Simulation summary

With Stillinger-Weber (force field), we obtain for ordered Cd$_{0.75}$Hg$_{0.25}$S$_{0.5}$Te$_{0.5}$ (Pmm2) a volume of 29 Å³ per atom.

Calculations on In$_6$CoMn$_5$ (Immm) with BEEF-vdW yield an electronic density of states near the Fermi level (within about 0.4 eV) of 0.907 states/eV per atom, a spin polarization ratio near the Fermi energy of -39.26 % and a largest atomic spin magnetic moment of 2.927 Bohr magnetons.

Calculations on ZrHf$_4$N$_4$ (I4/m) (ε$_{biax}$ = -1% in the (001) plane) with r2SCAN yield an energy difference ΔE with respect to the unstrained lattice of 3.285 meV/atom and an average in-plane stress (σ$_{xx}$ + σ$_{yy}$)/2 (tensile > 0) of -3.648 GPa.

With PBEsol, we obtain for ZrNbMn4 (F-43m) (spins tetrahedral) a unit-cell parameter a of 6.819 Å, a crystallographic density D$_x$ of 8.461 g/cm^3 and a mean nearest-neighbour distance of 2.548 Å.

Calculations on Cd3SbCl3 (Pm) with r2SCAN yield a bulk modulus B of 15 GPa.

Calculations on A15 V$_3$Si (Pm-3n) with PBEsol yield a bulk modulus B of 206 GPa. As measured, it has a bulk modulus of 176.37 GPa (298 K, adiabatic).

With LDA, we obtain for InS (P6$_3$/mmc) (P = 8 GPa) a hole effective mass (harmonic mean over directions) of 0.422 m0.

With GFN1-xTB (tight binding), we obtain for Al$_4$GaBAs$_6$ (P3m1) a modulus of rigidity (Hill average) of 30.01 GPa, a polycrystalline Young's modulus (Hill) of 79.39 GPa, an elastic stiffness coefficient c$_{11}$ of 116.9 GPa, an elastic stiffness coefficient c$_{12}$ of 55.44 GPa, an elastic stiffness coefficient c$_{13}$ of 46.34 GPa and an elastic stiffness coefficient c$_{33}$ of 143.3 GPa.

Calculations on ordered Mg$_{0.2}$Zn$_{0.8}$S$_{0.2}$Se$_{0.8}$ (I-4m2) with GAM yield a hole effective mass (harmonic mean over directions) of 0.352 m0.

Calculations on GaCuPdLa (R3m) with r²SCAN+SOC yield an electronic density of states near the Fermi level (within about 0.2 eV) of 0.628 states/eV per atom and an avg. Fermi velocity v$_F$ of 4.662 10⁵ m/s.

With LDA+U, we obtain for Pu$_2$SOH$_2$ (P-4m2) a computed electronic band gap of 0.0 eV.

With PBEsol, we obtain for ZrRuN$_2$ (C2/m) a volume of 10 Å³ per atom.

With HSE06, we obtain for Al$_3$Ga$_2$BAs$_6$ (Cm) a computed smallest direct gap of 1.319 eV.

With r2SCAN, we obtain for Ta2NiMo6 (C2/m) a volume of 16 Å³ per atom.

Calculations on Au$_2$BaSiS$_3$Se (C2) (C2 atomic arrangement with 50% mixed pairs) with r2SCAN yield a m$_e$* of 0.32 m0.

With HSE06, we obtain for Al$_6$Cu (C2/m) an electronic density of states near the Fermi level (within about 0.2 eV) of 0.274 states/eV per atom.

With EAM (force field), we obtain for AgPd$_3$Fe (Cmcm) a volume of 15 Å³ per atom.

Calculations on Hf3Zr2MnGaSb2 (Amm2) (spins ferromagnetic) with HSE06 yield a ΔE$_f$ of -0.5 eV per atom.

Calculations on Cu$_{10}$Ag$_4$PtNi (Pm) (+3% uniaxial deformation along [001]) with PBEsol yield a computed electronic band gap of 0.0 eV.

With rVV10, we obtain for hexagonal VWS2Se2 (No. 187) a ΔE$_f$ of -0.7 eV per atom.

Calculations on Al$_2$Ga$_5$P$_3$Sb$_4$ (R3m) with r2SCAN yield a unit-cell parameter a of 4.142 Å, a lattice parameter c of 71.06 Å, a crystallographic density D$_x$ of 4.636 g/cm^3 and a mean nearest-neighbour distance of 2.479 Å.

With OFR2, we obtain for RhSr$_2$RaO$_5$ (Immm) (remark: doubtful: it includes the strain energy of another functional's geometry) a ΔE$_f$ of -2.3 eV per atom.

With PBEsol, we obtain for Co$_3$NbTi$_2$ (Amm2) a distance from Ti to its farthest first-shell neighbor of 2.877 Å.

With BEEF-vdW, we obtain for CrGeAl$_2$ (I4/mmm) (P = 20 GPa) an electronic density of states near the Fermi level (within about 0.4 eV) of 0.568 states/eV per atom and a largest atomic spin magnetic moment of 1.529 Bohr magnetons.